First-principles data

1. NaCl-type NaBr, +1% uniaxial strain along [110]: LDA+SOC electron band mass 0.30 m₀
2. PbGe3Se2Te2 in No. 8: hybrid DFT (HSE06) electron band mass 0.21 m₀
3. AlGa3TiO8 in No. 8, at 15 GPa: DFT (r2SCAN) lowest q = 0 optical phonon frequency ν_opt (minus sign if imaginary) 71.37 1/cm, direction-averaged optical dielectric constant 3.952, directionally averaged long-wavelength refractive index 1.988
4. Mg3BeSTe3 in R3m: DFT (r2SCAN) (remark: without LO-TO splitting) ω_max(Γ) 414 1/cm
5. ordered Cd0.6Mg0.4S0.8Se0.2 in No. 160: DFT-PBEsol (remark: doubtful) direction-averaged optical dielectric constant 5.638, directionally averaged long-wavelength refractive index 2.374
6. Mn2FeOsSi8 in No. 139: DFT (r2SCAN) mean atomic volume 13.1 Å³/atom
7. Na2Al2Po3Te in No. 42: PET-MAD-S 1.6 (machine-learned potential) mean atomic volume 31.4 Å³/atom
8. HfPb2GeO8 in No. 47: AM05 mean atomic volume 12.6 Å³/atom
9. Sr3Sc2O6 in No. 139, -2.4% biaxial strain in the (001) plane: DFT (r2SCAN) mean in-plane stress (negative in compression) -6.235 GPa
10. ordered Mg0.6Zn0.4S0.6Se0.4 in No. 160: hybrid DFT (HSE06) theoretical energy gap 3.13 eV
11. Li3AgCl4 in No. 160: hybrid DFT (HSE06) theoretical min. direct gap 4.217 eV
12. CuSiP2 in No. 122, on the lattice of CuGeP2: SCAN theoretical energy gap 0.00 eV
13. HfTi2In3 in No. 164: PBEsol+SOC electronic density of states near the Fermi level (within about 0.2 eV) 0.935 states/eV per atom
14. Sr2N2H in No. 15: DFT (r2SCAN) heat of formation -0.65 eV atom⁻¹
15. Cd2ZnSe3 in No. 119, at 6 GPa: DFT-PBEsol (remark: without LO-TO splitting) ω_max(Γ) 238 1/cm
16. Ta2CrIr in P4/mmm: BLYP lowest q = 0 optical phonon frequency ν_opt (minus sign if imaginary) 98.02 1/cm
17. Sn2TaNbO7 in No. 8, +3% uniaxial strain along [001], other dimensions held: DFT-PBEsol energy difference ΔE with respect to the unstrained lattice 4.277 meV/atom, axial stress under uniaxial loading (tensile positive) 3.110 GPa
18. CaCdF4 in No. 141, on the lattice of CaZnF4: DFT (r2SCAN) total (electronic + ionic) dielectric constant 6.8
19. stannite-type Cu2HgSnSe4, +3% shear strain between [001] and [110]: DFT-PBEsol (remark: without LO-TO splitting) ω_max(Γ) 224 1/cm
20. NbTi2Mo3 in Amm2: PET-OMAD-S (machine-learned potential) mean atomic volume 15.7 Å³/atom
21. TlSbF4 in No. 5, +1% biaxial strain in the (001) plane: DFT-PBEsol (remark: doubtful: it relaxed to a cell whose proportions differ from the given one's by over 8%) lowest q = 0 optical phonon frequency ν_opt (minus sign if imaginary) 42.62 1/cm
22. Na2RuBr6 in No. 148: OFR2 net magnetic moment μ 0.22 Bohr magnetons per atom
23. ordered Si0.5Ge0.375Sn0.125 in No. 8: DFT (r2SCAN) heat of formation 0.17 eV atom⁻¹
24. TiRhPt in P63/mmc: DFT-PBEsol bulk modulus K 240 GPa
25. Ni3ZnC in No. 221: DFT (LDA) mean atomic volume 10.0 Å³/atom
26. TiMoN in P31m: PET-OMat-S (machine-learned potential) lowest q = 0 optical phonon frequency ν_opt (minus sign if imaginary) 152.4 1/cm
27. AlBSb2 in No. 115: r2SCAN+D3(BJ)-ATM theoretical min. direct gap 0.431 eV
28. CaHgO2 in No. 166, +4.5% uniaxial strain along [11-20]: hybrid DFT (HSE06) theoretical min. direct gap 4.276 eV, energy difference ΔE with respect to the unstrained lattice 7.621 meV/atom, axial stress under uniaxial loading (tensile positive) 3.208 GPa
29. GaTaO4 in No. 65, +1% uniaxial strain along [100]: DFT (r2SCAN) lowest q = 0 optical phonon frequency ν_opt (minus sign if imaginary) 102.7 1/cm, average κL at room temperature 18.00 W/m·K, average lattice thermal conductivity of the isotopically pure crystal at room temperature 18.05 W/m·K
30. Mn3Rh in No. 221, +2.25% biaxial strain in the (001) plane, other dimensions held: PBEsol+SOC net magnetic moment μ 0.36 Bohr magnetons per atom
31. NaBiSn2O6 in No. 146: r2SCAN+D3(BJ)-ATM hole conductivity effective mass (directional harmonic mean) 1.729 m₀
32. CsLi2LaI6 in No. 146: DFT (r2SCAN) density 4.220 g/cm^3, average nearest-neighbor distance ⟨dNN⟩ 3.096 Å, lattice parameter a 8.102 Å, lattice parameter c 21.74 Å, mean bond length at the Li site for 6-fold coordination 3.086 Å